Crystal	Space group	System	Theory	Result
beta-InSe	P63/mmc	-	HSE06+D3	magnetic moment 0.00 μB per atom
Cs1 Ho1 Te2	R-3m	-	r²SCAN+rVV10	density 5.99 g/cm³; energy above competing phases -82 meV/atom
MnRhAl2	I4/mmm	-	DFT-r2SCAN	shear modulus 70 GPa; Young's modulus 181 GPa
F6 Rh1 Sr1	P-1	-	DFT-r2SCAN	formation energy -2.72 eV per atom
In3GaSb4	P-43m	-	r²SCAN+rVV10	lattice thermal conductivity in its best direction at 300 K by the Boltzmann equation in r2SCAN 11.83 W/(m K)
Ag1 La1 Pt1	Cmcm	-	DFT-PBEsol	volume 22.5 Å³ per atom
Mg1 Ni2 Sb1	Fm-3m	-	DFT-r2SCAN	contrast of the reflectance between polarisations at 633 nm 0 points; mean ε2 of the transitions between bands from 800 to 2500 nm 2.9; mean absorption of a small sphere in water from 700 to 1350 nm 9.1 μm² per μm³; mean absorption of a small sphere in water from 400 to 700 nm 16.0 μm² per μm³
ordered CdTe0.5S0.5	P3m1	-	r²SCAN+rVV10	density 5.39 g/cm³; energy above competing phases 52 meV/atom; cohesive energy 2.66 eV/atom
TmMn6Al6	Imm2	(110) surface	DFT-r2SCAN	surface energy 1.73 J/m²
CaGd4O7	C2/m	temperature: 300	DFT-r2SCAN	share of the heat-carrying phonons' scattering that is by four-phonon collisions at 300 K by the Boltzmann equation in r2SCAN 5.4 %; free path beyond which half of the heat is carried at 300 K by the Boltzmann equation in r2SCAN 35.5 nm; rise in the lattice thermal conductivity in r2SCAN at 300 K with one isotope of each element 0.38 %
CaZrGeO5	P-1	-	Boltzmann equation in r²SCAN	share of the lattice thermal conductivity that is tunnelling between modes at 300 K by the Boltzmann equation in r2SCAN 20.18 %; ratio of the best direction's lattice thermal conductivity to the worst's at 300 K by the Boltzmann equation in r2SCAN 1.34; lattice thermal conductivity in its worst direction at 300 K by the Boltzmann equation in r2SCAN 2.36 W/(m K); mean width of the phonons, as a share of their frequency, at 300 K by the Boltzmann equation in r2SCAN 3.55 %; mean lattice thermal conductivity at 300 K by the Boltzmann equation in r2SCAN 2.82 W/(m K); mean lattice thermal conductivity in r2SCAN at 300 K in grains of 20 nm 1.95 W/(m K)
CaFe2O4-type CaCo2O4	-	-	phonons at Γ and the response to a field (r²SCAN)	static permittivity, as AMSET was given it 11.4; polar phonon's effective energy 62 meV
O5 Sr1 Ti2	C2	-	DFT-HSE06	theoretical band gap 3.55 eV
RbTl2Sn2	I4/mmm	(111) surface	r²SCAN+rVV10	surface energy 0.54 J/m²
hexagonal YGaO3	P63cm	-	Boltzmann equation in the hybrid HSE06	share of the lattice thermal conductivity that is tunnelling between modes at 300 K by the Boltzmann equation in HSE06 7.87 %; ratio of the best direction's lattice thermal conductivity to the worst's at 300 K by the Boltzmann equation in HSE06 1.54; lattice thermal conductivity in its worst direction at 300 K by the Boltzmann equation in HSE06 8.75 W/(m K); mean width of the phonons, as a share of their frequency, in HSE06 at 300 K 3.0 %; mean lattice thermal conductivity at 300 K by the Boltzmann equation in HSE06 10.32 W/(m K)
Cd1 Nb2 Ru3	P4/mmm	-	DFT-r2SCAN	bulk modulus 196 GPa
Ca1 Cd1 Pt1	Pnma	(210) surface plane	DFT-r2SCAN	work function 3.50 eV
PtAl5	Cmmm	-	DFT-r2SCAN	theoretical band gap 0.00 eV
Cu1 Hf3 Si3	C2/m	-	DFT-r2SCAN	shear modulus 102 GPa; Young's modulus 253 GPa
As1 Co1 Rh1	Pnma	(210) surface plane	DFT-r2SCAN	surface energy 1.13 J/m²
SrPd2Ag3	P6/mmm	-	DFT-r2SCAN	density 8.55 g/cm³; energy above competing phases 8 meV/atom; cohesive energy 3.43 eV/atom; states at Fermi level 0.29 per eV per atom
Bi24 O41 V2	P222	-	DFT-r2SCAN	electronic permittivity 5.60; lowest optical vibration at Γ 21 cm⁻¹; highest vibration at Γ, with the longitudinal shift 819 cm⁻¹; mean frequency of the polar vibrations 48 cm⁻¹
A15 Nb3Te	-	(310) surface plane	DFT-r2SCAN	surface energy 1.93 J/m²
Ir1 Sc3 Zn2	Cmmm	(100) surface plane	DFT-r2SCAN	work function 3.72 eV
N2 Zr3	R-3c	(11-23) surface plane	DFT-r2SCAN	surface energy 1.95 J/m²
Na1 O8 Ta3	Ibam	temperature: 300	Boltzmann equation in the hybrid HSE06	mean lattice thermal conductivity at 300 K by the Boltzmann equation in HSE06 3.21 W/(m K); lattice thermal conductivity in its worst direction at 300 K by the Boltzmann equation in HSE06 2.69 W/(m K); ratio of the best direction's lattice thermal conductivity to the worst's at 300 K by the Boltzmann equation in HSE06 1.48; mean width of the phonons, as a share of their frequency, at 300 K by the Boltzmann equation in HSE06 3.65 %; share of the lattice thermal conductivity that is tunnelling between modes at 300 K by the Boltzmann equation in HSE06 23.39 %
Li2 O3 Si1	Cmc21	-	PBE0	electronic permittivity 2.51; lowest optical vibration at Γ 210 cm⁻¹; highest vibration at Γ, with the longitudinal shift 1153 cm⁻¹
Be1 Hf1 Te1	P4/nmm	-	DFT-r2SCAN	formation energy -0.06 eV per atom
Ge1 In2 Te1	I-42d	start: r²SCAN	GW (G0W0@r²SCAN)	theoretical band gap 0.44 eV
Al1 N1 Zr2	P63/mmc	-	DFT-r2SCAN	volume 16.4 Å³ per atom
Al2 Si1 Te1	I-42d	-	r²SCAN, harmonic	lowest optical phonon at Γ (negative if imaginary) by r2SCAN 81 cm⁻¹; highest phonon at Γ without the LO shift by r2SCAN 470 cm⁻¹; lowest phonon among the waves that double the cell (negative if imaginary) by r2SCAN 62 cm⁻¹; most imaginary phonon (negative, or 0 if there is none) by r2SCAN 0 cm⁻¹; top of the phonon spectrum by r2SCAN 486 cm⁻¹; mean phonon frequency by r2SCAN 233 cm⁻¹
Sc2GeO5	C2/c	-	r²SCAN+rVV10	bulk modulus 128 GPa